α-quartz GeO2, Ca_Ge | HSE06 (remark: this charge state isn't settled) | distance from the Ca atom to its nearest neighbour, O (charge -1) 2.12 Å | displacement of the Ca atom from the lattice site (charge -1) 0.94 Å | distance from the Ca atom to its nearest neighbour, O (charge -2) 2.15 Å | displacement of the Ca atom from the lattice site (charge -2) 0.25 Å
HfZrO4 (Cmmm), Ca on Hf's site | r²SCAN | distance from the Ca atom to its nearest neighbour, O (charge -1) 2.22 Å | displacement of the Ca atom from the lattice site (charge -1) 0.08 Å | distance from the Ca atom to its nearest neighbour, O (charge -2) 2.23 Å | displacement of the Ca atom from the lattice site (charge -2) 0.01 Å